Simulation summary

Formula  Space group  Method  Remark  Result
trigonal Ba₃SrSi₈  P-3m1, #164  HSE06  doubtful: it includes the strain energy of another functional's geometry  formation energy -0.37 eV/atom
tetragonal MgPd₅Ag₄  P4/mmm, #123  PBEsol  -  elastic constant C33 155.1 GPa; elastic constant C44 91.91 GPa; Poisson's ratio (Hill average) 0.383